DFT results

TASK predicts that interstitial oxygen near the interfaces of SiO₂ with the two polar faces of 4H-SiC (model 3) (1.0 Å into a-SiO₂ from interface 1 (Si-face 4H-SiC(0001)/SiO₂), coordinated by 2 Si in charge state 0, by 2 Si in charge state -2) (remark: one site in one model; a metastable level in HSE06; its rebonding leaves an atom further out short of a bond; the defect moves or rebonds away from this site; the same calculation in HSE06 missed its lab check) has an E(-1/-2) − E_V in terms of the 4H-SiC valence band edge of 2.72 eV.